hydroxyl-covered (-111) face of monoclinic-phase HfO2 with 2.3 singly coordinated and 2.3 bridging OH species per nm², reaction Hf(NEtMe)4 → Hf(NEtMe)3* + NEtMe* (with further changes of bonds; Hf(NEtMe)4 = tetrakis(ethylmethylamido)hafnium), A = 1.31 nm², P = 10 Pa by transition-state theory on HSE06-D3(BJ)//r2SCAN+rVV10 (remark: r2SCAN+rVV10 missed its lab check on sticking probabilities; crowded by its periodic images; with estimated vibrations) -> log10 k_fwd (k_fwd in s⁻¹, adsorbed reactant) at 250 °C 5.4